Simulation summary

| Formula | Symmetry | System | Method | Atomic volume [Å³ per atom] |
|---|---|---|---|---|
| rhombohedral Ti$_2$CN | R-3m | uniaxially strained by -0.8% along [0001] | GGA-PBEsol | 9.6 |